Simulation summary

- pyrochlore Lu₂Ge₂O₇ (space group Fd3̄m), temperature: 300: Boltzmann equation in r2SCAN average κ_L at 300 K (BTE, r2SCAN) 4.02 W m-1 K-1, lowest directional κ_L at 300 K (r2SCAN) 4.00 W m-1 K-1, r2SCAN Boltzmann-transport lattice thermal conductivity anisotropy (highest/lowest direction) at 300 K 1.00, mean ratio of phonon line width to phonon frequency at 300 K (DFT-BTE, r2SCAN) 2.92 %, relative coherence contribution to the lattice thermal conductivity at 300 K (BTE, r2SCAN) 15.61 %
- Ni₂B (space group I4/mcm): r2SCAN, harmonic lowest zone-center optical phonon frequency from r2SCAN (imaginary modes shown as negative) 159 cm⁻¹, highest zone-centre mode frequency from r²SCAN, neglecting LO–TO splitting 498 cm⁻¹, lowest phonon frequency at cell-doubling wave vectors from r2SCAN (negative values denote imaginary modes) 123 cm⁻¹, r2SCAN most negative phonon frequency (0 if no imaginary modes) 0 cm⁻¹, upper limit of the r2SCAN phonon spectrum 568 cm⁻¹, r²SCAN mean phonon frequency 306 cm⁻¹
- Rb₆In₃As₅ (space group Cmce): r2SCAN+rVV10 ΔE_f -0.6 eV atom⁻¹
- BaTa₂Se₄ (space group Pbcm): HSE06 hybrid DFT ΔE_f -1.3 eV atom⁻¹